{"formula": "Co8Cr3Fe", "sg": "Cm", "xc": "DFT-HSE06", "remark": "doubtful: it includes the strain energy of another functional's geometry", "formation energy referenced to the Cmcm phases of CrCo2 and FeCo2 [meV per atom]": 284.0}